Calculated properties

compound & case & functional & remark & near-Fermi-level density of states (DOS, window half-width ≈ 0.4 eV) [states/eV per atom] & degree of spin polarisation around E$_F$ [%] & total spin moment m$_s$ of the cell [Bohr magnetons] & maximum atom-resolved spin moment [Bohr magnetons] \\
\hline
L12-ordered Fe$_3$Pt & $\mathrm{Cr_{Pt}}$ center, 1-in-8 replacement & r²SCAN & doubtful & 0.886 & -69.14 & 69.19 & 3.528 \\